HSE06 on r²SCAN+rVV10 geometries predicts that La- and Nb-codoped o-ZrO2 (Pca2₁), La at 3.12% and Nb at 3.12% of the cation sublattice (stress-free, one quasi-random Zr30LaNbO64 cell, uniform polarization reversal with the polar and spacer layers swapping roles) (remark: the band's highest image may be no saddle; another path to the same state is lower) has a computed band gap (at the transition state) of 5.18 eV.
LDA gives perovskite-type SrHfO3 co-doped on the Hf sublattice with 1 Al and 1 Ta per 8 formula units (lowest arrangement found, stress-free, space group P-1, pseudocubic axes a ≤ b ≤ c, single domain at 0 K and fixed strain) (remark: the same calculation in r2SCAN+rVV10 missed its lab check) a smallest principal component of the static permittivity tensor of 27.1, an intermediate principal static relative permittivity of 28.2 and a maximum principal static relative permittivity of 54.8.
r2SCAN gives a substitutional C impurity at the P site in ZB InP (charge -1, Td symmetry, atom: the defect's C, with 4 In as neighbours) a highest local vibrational mode (LVM) frequency with only this atom allowed to move of 514 1/cm, an Einstein wavenumber along the intermediate principal axis (all other atoms fixed) of 514 1/cm and a lowest principal Einstein frequency of the atom with the rest of the lattice held fixed of 514 1/cm.
BEEF-vdW on rev-vdW-DF2 geometries predicts that an ordered monolayer of the thiol C12H26S (R-SH → RS* + H*, R = dodecyl, H* on a surface anion) on bare monoclinic WO3(001) substrate (3.69 molecules per nm², 2 per cell) (remark: this kind of calculation missed its lab check; such changes were mostly too negative; protons moved, so the layer isn't quite the equation's product) has a work function change upon coating (vacuum level shift, no band bending) of -1.83 eV.
DD-RSH-CAM gives a substitutional Co impurity at the Zn site in ZnInGaO4 in R3m (remark: this method missed its lab check) a lowest stable charge state q of 0.00 e.
optB88-vdW on rev-vdW-DF2 geometries gives an ordered monolayer of the thiol C12H23F3S (R-SH → RS* + ½ H2, R = 12,12,12-trifluorododecyl) on bare W(110) surface (4.72 molecules per nm², 1 per cell) (remark: not checked against measurements) an average reaction energy per adsorbate (uncoated surface and gas as reference, negative = favourable) of -3.71 eV.
r²SCAN+rVV10 gives Ru(EtCp)2 adsorbed on bare Ge(100), with buckled dimers (p(2×2)) (coverage 0.78 per nm², intact) (remark: this method missed its lab check) an adsorption energy (negative if bound) of -1.15 eV.
r2SCAN predicts that an O atom (bonded to 2 Ga and 1 Zn; 2.99 Å from the defect) at interstitial H (charge +1; as a hydroxyl; nearest metals Zn at 2.3 Å, Ga at 2.4 Å, Ga at 2.7 Å, Zn at 2.9 Å and Zn at 3.1 Å) in amorphous In-Ga-Zn oxide (In:Ga:Zn = 1:1:2) (remark: such values missed their lab check; a learned potential made the glass; includes a lasting rearrangement of the glass) has a nuclear quadrupole coupling constant C_Q of ¹⁷O of 4.75 MHz and an electric-field-gradient (EFG) asymmetry η of 0.06.